Crystal; Case; Method; Remark; Result
Si(100)-(2×1), with one Cl on each dimer atom; "etch step (*Ge)SiCl3 + *Ge-Cl → *Ge-*Ge + SiCl4(g) (SiCl4 leaving, with a neighbour's Cl; once the site has reacted with 2 Cl2; Ge in place of three of the site's Si neighbours), 1.18 nm² cell"; RPBE//r2SCAN+rVV10; "r2SCAN+rVV10 missed its lab check on desorption; a better way to the gas may need less; includes the strain of a crowded layer; other bonds change too"; E_des of the gaseous product -0.59 eV
amorphous SiO2 surface with 4.1 OH nm⁻²; etch step (*O)3Si(OH) + SF4(g) → (*O)3SiF + SF3(OH)(g) (SF4 replacing OH), Si site, starting Si-O bonds (Å): 1.59, 1.61, 1.64, 1.65, cell 1.45 nm²; ωB97M-V//r2SCAN+rVV10; "not checked against measurements; a better way to the gas may need less; one patch of a glass that a learned potential made; one site of one small amorphous model; the surface is metastable, as it has a lower form"; E_des of the gaseous product 0.22 eV
bare amorphous HfO2; "etch step *OH + *OH → *O + H2O(g) (H2O forming from OH and a neighbouring OH; once the site has reacted with 2 HCl), 1.19 nm² cell"; HSE06-D3(BJ)//r2SCAN+rVV10; "not checked against measurements; a better way to the gas may need less; one patch of a glass that a learned potential made"; E_des of the gaseous product 1.15 eV
H-covered Ge(001)-2×1, strained by −1.5% in its plane; "reaction H* + H* → H2(g) (recombinative desorption; both atoms leave one Ge atom) with both atoms from the first of two neighbouring top atoms that aren't dimerised (GeH-H and GeH-H), 2.48 nm² cell"; rev-vdW-DF2//r2SCAN+rVV10; "not checked against measurements; includes a rearrangement after desorption"; product desorption energy -0.20 eV
β-Si3N4(0001) with 6.0 surface NH2 and 6.0 surface NH species per square nanometre; reaction N-H* + ZrCp(NMe2)3 → N-Zr(C5H5)(NMe2)2* + HNMe2 (first ligand exchange), 1.50 nm² slab cell; ωB97M-V//r2SCAN+rVV10; "not checked against measurements; includes a rearrangement after desorption"; product desorption energy -0.26 eV
hydroxylated wurtzite ZnO(0001), with 5.6 bridging OH per nm²; etch step *Zn + *OH + HBr(g) → *Zn-Br + H2O(g) (HBr turning OH into H2O), periodic slab with a lateral area of 1.08 nm²; RPBE//r2SCAN+rVV10; "not checked against measurements; a better way to the gas may need less; the polar slab has an unscreened field"; desorption energy of the gas-phase product 0.61 eV
Mo(110) with 3.6 F per nm² on its terrace; etch step *MoOF2 + *F → MoOF3(g) (the Mo is an adatom, and takes F from the terrace), 1.12 nm² cell; r2SCAN+rVV10; "not checked against measurements; a structure isn't fully relaxed; the open-shell product is less sure"; E_des of the gaseous product 4.40 eV
chlorine-terminated Si(001)-2×1 surface; "reaction PH3(g) + Cl* → PH2* + HCl(g) (exchange with a surface group; the two bonds swap partners) at a surface Ge atom next to Ge, 2.36 nm² slab cell"; r2SCAN+rVV10; "not checked against measurements; includes a rearrangement after desorption"; product desorption energy -0.25 eV